{"compound": "methylated a-SiO₂ (SiOCH model) with 2.8 Si-CH₃ and 1.4 OH per nm²", "system": "reaction OH* + Si(OH)(OtBu)3 → C12H27O4Si* + H2O (Si(OH)(OtBu)3 = tris(tert-butoxy)(hydroxy)silane), 1.45 nm² surface unit cell, gas-phase pressure of 10 Pa", "method": "transition-state theory on optB88-vdW//r²SCAN+rVV10", "remark": "r2SCAN+rVV10 missed its lab check on sticking probabilities; one patch of a glass that a learned potential made; the slab may have a lower form; with estimated vibrations", "log10 of the rate constant of the reaction from the adsorbed state in s⁻¹ (250 °C)": -1.9}